Computed values

Ca<sub>2</sub>Ir<sub>3</sub>PtSi<sub>4</sub> (space group #21), substitutional Mn on the Ir site (4-fold site), substituted fraction x = 1/9; HSE06 (remark: doubtful); substitution energy: 1.6 eV
C (space group Fd-3m), P substituting for C, 1 in 32; PET-MAD-S 1.6 (machine-learned potential); substitution energy: 3.1 eV
AgCu4Sn (space group F-43m), Sb substituting for Sn, 1 in 4; r²SCAN; substitution energy: 0.2 eV
Y<sub>6</sub>ZnGeN<sub>8</sub> (space group #111), substitutional Al on the Ge site, substituted fraction x = 1/4; HSE06; substitution energy: -0.4 eV
GaAlNP (space group #8), substitutional S on the P site (site 2 of 3), substituted fraction x = 1/9; PBEsol; substitution energy: -0.5 eV
Hf6PdIn2 (space group P-62m), Sn substituting for In, 1 in 6; LDA (remark: doubtful: it includes the strain energy of another functional's geometry); substitution energy: -0.8 eV
MoP<sub>2</sub> (molybdenum diphosphide) (space group #36), substitutional Zr on the Mo site, substituted fraction x = 1/12; LDA (remark: doubtful: it includes the strain energy of another functional's geometry); substitution energy: -0.3 eV
K<sub>2</sub>YScTe<sub>4</sub> (space group #10), substitutional I on the Te site (next to 3 K, 1 Sc and 2 Y), substituted fraction x = 1/16; PET-MAD-S 1.6 (machine-learned potential); substitution energy: 0.0 eV